[r2SCAN ΔSCF] monoclinic ZrO2 [P21/c], Cl on O's site next to Ge on Zr's site, charge -1, on the O site with 3 Zr at 2.05 to 2.16 Å, atom: Zr with 6 O at 2.07 to 2.22 Å and 1 Cl at 2.40 Å, 2.4 Å from the defect (remark: such values missed their lab check, which had only other elements; less sure, as charge may have moved towards the hole): core-level Zr 3d binding-energy shift (relative to the perfect crystal) = -0.46 eV, final-state (screening) part of the Zr 3d shift (relative to the perfect crystal) = -0.32 eV
[HSE06 on r2SCAN geometries] amorphous phase of In-Ga-Zn-O with 2:1:2 cation stoichiometry, Ga atom (bonded to 4 O; to 5 O without the defect; 1.89 Å from the defect) at an O vacancy (charge +2; the missing O was bonded to 1 In, 1 Ga and 1 Zn; nearest metals Ga at 1.9 Å, Zn at 2.0 Å, In at 2.6 Å, Ga at 3.3 Å and Ga at 3.3 Å) (remark: such values missed their lab check; a learned potential made the glass; includes a lasting rearrangement of the glass): quadrupole coupling C_Q of ⁷¹Ga = 21.5 MHz
[HSE06-D3(BJ)//r2SCAN+rVV10] amorphous Si3N4 with 4.3 NH2 and 4.3 NH per nm², etch step (*N)2SiF2 + HF(g) + HF(g) → (*N)SiF3 + *NH + HF(g) (HF breaking the Si-N back bond, with a second HF as the proton's relay; once the site has reacted with 1 HF), at the Si that starts bonded to F at 1.59, F at 1.61, N at 1.73 and N at 1.75 Å, whose 1.73 Å bond breaks, 1.16 nm² cell (remark: not checked against measurements; a proton is already shared or passed in the adsorbed state; one patch of a glass that a learned potential made; one site of one small amorphous model; the surface is metastable, as it has a lower form): co-adsorption energy of both molecules before reaction (negative if bound) = -1.55 eV
[rev-vdW-DF2] the reaction CH3C(CH)O* → CH3C(C)O* + H* on Pt(111): C-H distance in the transition state (breaking bond) = 1.42 Å, magnitude of the transition state's imaginary frequency (rigid slab) = 515 cm-1, net Bader charge on the adsorbate in the transition state = -0.15 e, zero-point correction to the forward barrier = -0.17 eV
[PBEsol] corundum-type Ga2O3, Zn atom occupying a Ga lattice site, net charge: +1, number of unpaired electrons: 2 (remark: sensitive to a small gap between the defect's levels): stretching force constant between Zn and O (the 3 nearest O) = 5.0 eV/Å², stretching force constant between Zn and O (the 4th to 6th nearest O) = 1.6 eV/Å²
[PBEsol ΔSCF on r2SCAN+rVV10 geometries] SiO2(101) (α-cristobalite, single SiOH: 4.9 nm⁻²), N atom (in C2H6GaN; bonded to 2 C and Ga; accepting an H bond from O) of the adsorbed product of the step O-Ga(NMe2)2* + H → O-Ga(NMe2)* + HNMe2 (earlier: Ga(NMe2)3 monomer binds at O-H and loses NMe2 as HNMe2), surface coverage 0.61 nm⁻² (remark: not checked against measurements; the product may have lower forms): core-level N 1s binding-energy shift (relative to N bonded to 2 C and Ga in gaseous Ga(NMe2)3) = 0.50 eV
[r2SCAN+rVV10//rev-vdW-DF2] reaction Ru(cymene)(tmm)* → Ru(cymene)* + tmm* on Ru(0001) precovered with 1.9 tmm per nm², 1.59 nm² cell, cymene: p-cymene, tmm: trimethylenemethane (remark: the same calculation in rev-vdW-DF2 missed its lab check on clean surfaces' barriers; only an estimate, as no saddle converged): activation barrier from the adsorbed reactant = 1.55 eV, energy of the transition state relative to the gas-phase reactant = 0.36 eV
[r2SCAN+rVV10//rev-vdW-DF2] Si3H8* + Cl* → SiH3SiH2SiH2* + HCl* on Si-terminated Mo3Si(110) with a Cl precoverage of 8.9 per nm², surface cell area 1.35 nm² (remark: not checked against measurements; the layer rearranges into a higher form than its reference, and a lower one may exist; the surface itself rearranges; an adsorbed state may be short-lived): reaction energy (each species adsorbed separately) = 0.24 eV
[r2SCAN] AlN, complex formed by a Si atom occupying an Al lattice site and a Li atom occupying an Al lattice site, charge 0, C1 symmetry, atom: the defect's Si, with 4 N as neighbours: on-site force constant (stiffest axis, with all other atoms held) = 37.4 eV/Å², on-site force constant (middle axis, with all other atoms held) = 29.4 eV/Å², on-site force constant (softest axis, with all other atoms held) = 28.1 eV/Å²
[HSE06 on r2SCAN geometries] amorphous phase of In-Ga-Zn-O with 2:1:3 cation stoichiometry, O atom (neighbours Zn at 1.85 Å (which has 3 O), Zn at 1.93 Å (4 O), In at 2.07 Å (5 O); 3.37 Å from the defect) at an O vacancy (charge +2; the missing O was bonded to 1 Ga and 3 Zn; nearest metals Zn at 2.3 Å, Zn at 2.4 Å, Zn at 2.6 Å, Ga at 3.0 Å and Zn at 3.4 Å) (remark: such values missed their lab check; a learned potential made the glass): quadrupole coupling C_Q of ¹⁷O = 4.70 MHz, field-gradient asymmetry η = 0.36
[HSE06] YAG (Y3Al5O12), Ag in an interstitial position (remark: a lower state may be missing; this method missed its lab check on levels): zero phonon line (electron capture at charge +2) = 4.99 eV, relaxation energy (electron capture at charge +2) = 1.11 eV, mean phonon energy (electron capture at charge +2) = 66 meV, lower bound on the Huang Rhys factor (electron capture at charge +2) = 16.9, classical barrier to nonradiative capture (electron capture at charge +2) = 3.36 eV, emission peak if radiative (electron capture at charge +2) = 3.87 eV
[optB88-vdW//rev-vdW-DF2] chd(ads) → cyclo[CH2CHCHCHCHCH](ads) + H(ads) on N(CH3)2-precovered Mo(110) (3.6 N(CH3)2 per nm²), 1.12 nm² cell, chd: 1,3-cyclohexadiene (remark: the same calculation in rev-vdW-DF2 missed its lab check on clean surfaces' barriers; the layer rearranges into a higher form than its reference, and a lower one may exist; any barrier to entering the layer is left out): energy of the transition state relative to the gas-phase reactant = -0.78 eV